Simulation summary

According to r²SCAN+D3(BJ)-ATM, tetragonal Rb₂NbO₃F [I4mm] (remark: doubtful: it includes the strain energy of another functional's geometry) has an energy of formation of -2.8 eV/atom.
According to MACE-MPA-0 (machine-learned potential), cubic TiCoRhCu [F4̄3m] has an energy of formation of -0.3 eV/atom.
At the r²SCAN+SOC level, LaRu2Ga2C [P4/mmm] shows an energy of formation of -0.5 eV/atom.
According to PBEsol, tetragonal TaMoRu₃Co₃ [P4mm] has an energy of formation of -0.1 eV/atom.
At the r2SCAN level, tetragonal Sr₂Cu₂CdO₂S₂ [I4/mmm] shows an energy of formation of -1.5 eV/atom.
According to PET-OMAD-S (machine-learned potential), rhombohedral ordered Sn₀.₇Si₀.₃ [R3m] has an energy of formation of 0.1 eV/atom.
At the LDA level, MgCdZnS3 [P63mc] shows an energy of formation of -1.0 eV/atom.
According to r2SCAN, ZrIn2Al [I-4m2] has an energy of formation of -0.3 eV/atom.
According to PBEsol+D3, tetragonal Hg₂GeSiAs₄ [I4̄] has an energy of formation of 0.0 eV/atom.
According to HSE06, AgInSe2O8 [C2/m] has an energy of formation of -0.8 eV/atom.
According to HSE06, rhombohedral CuIrS₂ [R3̄m] has an energy of formation of -0.5 eV/atom.
At the LDA level, trigonal Zn₂CuAl₃ [P3̄m1] shows an energy of formation of 0.1 eV/atom.
At the optPBE-vdW level, MoNiGa [I4mm] shows an energy of formation of -0.1 eV/atom.
At the mBEEF level, WMo3N4 [Pmm2] (remark: doubtful: it includes the strain energy of another functional's geometry) shows an energy of formation of -0.2 eV/atom.
At the r2SCAN level, pyrite PdSe₂ shows an energy of formation of -0.3 eV/atom.
At the r²SCAN+SOC level, hexagonal SrMg₅ [P6/mmm] shows an energy of formation of -0.1 eV/atom.
At the PBEsol level, orthorhombic K₂MgBrClI₂ [Immm] shows an energy of formation of -1.7 eV/atom.
According to LDA, hexagonal SrAlSn [P6̄m2] has an energy of formation of -0.5 eV/atom.
According to TM, orthorhombic AlSnSeS [Ima2] has an energy of formation of -0.7 eV/atom.
According to LDA, Ga3AlNP3 [Pmm2] has an energy of formation of -0.4 eV/atom.
According to r2SCAN, triclinic ordered Al₀.₂₅Ga₀.₇₅O [P1] has an energy of formation of -2.0 eV/atom.
According to TPSS, orthorhombic BaSrCa₂O₄ [Cmmm] has an energy of formation of -2.7 eV/atom.
At the HSE06 level, orthorhombic Tl₂Au₄SbBi [Fmmm] (remark: doubtful: it includes the strain energy of another functional's geometry) shows an energy of formation of 0.0 eV/atom.
According to SevenNet-0 (machine-learned potential), tetragonal ordered Mg₀.₇₅Zn₀.₂₅O [P4/nmm] has an energy of formation of -2.4 eV/atom.
According to WC, rhombohedral TlSiP [R3m] (remark: doubtful: it includes the strain energy of another functional's geometry) has an energy of formation of 0.2 eV/atom.
According to PBEsol, rhombohedral Cu₃Co [R3̄m] has an energy of formation of 0.2 eV/atom.
According to RPA@r²SCAN, cubic Ga₄PN₃ [Pm3̄m] has an energy of formation of 0.3 eV/atom.
At the MACE-MPA-0 (machine-learned potential) level, rhombohedral Cd₅Mn₃Se₄Te₄ [R3m] (remark: not the ground state) shows an energy of formation of -0.4 eV/atom.
At the r2SCAN level, monoclinic Al₂Ga₂GeSb₂Te [C2] shows an energy of formation of -0.2 eV/atom.
At the r²SCAN+D4 level, tetragonal In₂B₃N₅ [I4̄m2] shows an energy of formation of -0.3 eV/atom.
According to HSE06, PtTi2S3Se3 [P3m1] (remark: doubtful: it includes the strain energy of another functional's geometry) has an energy of formation of -1.0 eV/atom.
At the PBEsol level, HfSnSe4 [C2/m] (remark: doubtful: it includes the strain energy of another functional's geometry) shows an energy of formation of -0.8 eV/atom.